Calculated properties

Calculations on CaMg2ZnF8 (space group Cmmm) with DFT (r2SCAN) yield an rms vibrational amplitude of calcium along a single axis at T = 0 K of 0.048 Å, an rms vibrational amplitude of magnesium along a single axis at T = 0 K of 0.052 Å, an rms vibrational amplitude of zinc along a single axis at T = 0 K of 0.042 Å and an rms vibrational amplitude of fluorine along a single axis at T = 0 K of 0.064 Å.
With DFT (r2SCAN), we obtain for La3BS6 (space group Cmc21) an rms vibrational amplitude of lanthanum along a single axis at T = 0 K of 0.038 Å, an rms vibrational amplitude of boron along a single axis at T = 0 K of 0.061 Å and an rms vibrational amplitude of sulfur along a single axis at T = 0 K of 0.053 Å.
With r2SCAN+U, we obtain for MgFeV(P<sub>2</sub>O<sub>7</sub>)<sub>2</sub> (space group P1) an rms vibrational amplitude of magnesium along a single axis at T = 0 K of 0.054 Å, an rms vibrational amplitude of iron along a single axis at T = 0 K of 0.040 Å, an rms vibrational amplitude of vanadium along a single axis at T = 0 K of 0.039 Å, an rms vibrational amplitude of phosphorus along a single axis at T = 0 K of 0.040 Å and an rms vibrational amplitude of oxygen along a single axis at T = 0 K of 0.059 Å.
With DFT (r2SCAN), we obtain for Ca<sub>3</sub>HfZr<sub>2</sub>N<sub>6</sub> (space group C2/m) an rms vibrational amplitude of calcium along a single axis at T = 0 K of 0.043 Å, an rms vibrational amplitude of hafnium along a single axis at T = 0 K of 0.028 Å, an rms vibrational amplitude of zirconium along a single axis at T = 0 K of 0.033 Å and an rms vibrational amplitude of nitrogen along a single axis at T = 0 K of 0.053 Å.
With DFT (r2SCAN), we obtain for Dy4B6O15 (space group C2/c) an rms vibrational amplitude of dysprosium along a single axis at T = 0 K of 0.030 Å, an rms vibrational amplitude of boron along a single axis at T = 0 K of 0.049 Å and an rms vibrational amplitude of oxygen along a single axis at T = 0 K of 0.051 Å.
With DFT (r2SCAN), we obtain for Ag<sub>3</sub>AuSe<sub>2</sub> (space group I4<sub>1</sub>32) an rms vibrational amplitude of silver along a single axis at T = 0 K of 0.051 Å, an rms vibrational amplitude of gold along a single axis at T = 0 K of 0.043 Å and an rms vibrational amplitude of selenium along a single axis at T = 0 K of 0.048 Å.
With DFT (r2SCAN), we obtain for Ba<sub>2</sub>CaWN<sub>4</sub> (space group Fddd) an rms vibrational amplitude of barium along a single axis at T = 0 K of 0.040 Å, an rms vibrational amplitude of calcium along a single axis at T = 0 K of 0.048 Å, an rms vibrational amplitude of tungsten along a single axis at T = 0 K of 0.029 Å and an rms vibrational amplitude of nitrogen along a single axis at T = 0 K of 0.068 Å.
With r2SCAN+U, we obtain for Y<sub>3</sub>FeO<sub>6</sub> (space group Cmc2<sub>1</sub>) an rms vibrational amplitude of yttrium along a single axis at T = 0 K of 0.035 Å, an rms vibrational amplitude of iron along a single axis at T = 0 K of 0.039 Å and an rms vibrational amplitude of oxygen along a single axis at T = 0 K of 0.055 Å.
With DFT (r2SCAN), we obtain for beta-BaCu<sub>2</sub>S<sub>2</sub> an rms vibrational amplitude of barium along a single axis at T = 0 K of 0.042 Å, an rms vibrational amplitude of copper along a single axis at T = 0 K of 0.056 Å and an rms vibrational amplitude of sulfur along a single axis at T = 0 K of 0.052 Å.
Calculations on SrLa<sub>2</sub>ZrO<sub>6</sub> (space group R3) with DFT (r2SCAN) yield an rms vibrational amplitude of strontium along a single axis at T = 0 K of 0.039 Å, an rms vibrational amplitude of lanthanum along a single axis at T = 0 K of 0.034 Å, an rms vibrational amplitude of zirconium along a single axis at T = 0 K of 0.034 Å and an rms vibrational amplitude of oxygen along a single axis at T = 0 K of 0.060 Å.
With DFT (r2SCAN), we obtain for Ba<sub>2</sub>MgC<sub>6</sub>O<sub>6</sub>N<sub>6</sub> (space group R-3) an rms vibrational amplitude of barium along a single axis at T = 0 K of 0.038 Å, an rms vibrational amplitude of magnesium along a single axis at T = 0 K of 0.053 Å, an rms vibrational amplitude of carbon along a single axis at T = 0 K of 0.051 Å, an rms vibrational amplitude of oxygen along a single axis at T = 0 K of 0.058 Å and an rms vibrational amplitude of nitrogen along a single axis at T = 0 K of 0.057 Å.
With DFT (r2SCAN), we obtain for AgGa<sub>3</sub>As<sub>2</sub>Se<sub>2</sub> (space group P-4m2) an rms vibrational amplitude of silver along a single axis at T = 0 K of 0.056 Å, an rms vibrational amplitude of gallium along a single axis at T = 0 K of 0.044 Å, an rms vibrational amplitude of arsenic along a single axis at T = 0 K of 0.040 Å and an rms vibrational amplitude of selenium along a single axis at T = 0 K of 0.045 Å.
With r2SCAN+rVV10, we obtain for BaSrVS<sub>4</sub> (space group P2<sub>1</sub>/m) an rms vibrational amplitude of barium along a single axis at T = 0 K of 0.042 Å, an rms vibrational amplitude of strontium along a single axis at T = 0 K of 0.049 Å, an rms vibrational amplitude of vanadium along a single axis at T = 0 K of 0.045 Å and an rms vibrational amplitude of sulfur along a single axis at T = 0 K of 0.060 Å.
Calculations on Zn<sub>2</sub>SeS (space group P3m1) with DFT (r2SCAN) yield an rms vibrational amplitude of zinc along a single axis at T = 0 K of 0.048 Å, an rms vibrational amplitude of selenium along a single axis at T = 0 K of 0.041 Å and an rms vibrational amplitude of sulfur along a single axis at T = 0 K of 0.050 Å.
Calculations on Sr3CaTe4 (space group Cmmm) with r2SCAN+rVV10 yield an rms vibrational amplitude of strontium along a single axis at T = 0 K of 0.045 Å, an rms vibrational amplitude of calcium along a single axis at T = 0 K of 0.056 Å and an rms vibrational amplitude of tellurium along a single axis at T = 0 K of 0.041 Å.
With r2SCAN+U+rVV10, we obtain for Cs<sub>3</sub>MnBr<sub>5</sub> (space group I4/mcm) an rms vibrational amplitude of cesium along a single axis at T = 0 K of 0.052 Å, an rms vibrational amplitude of manganese along a single axis at T = 0 K of 0.054 Å and an rms vibrational amplitude of bromine along a single axis at T = 0 K of 0.060 Å.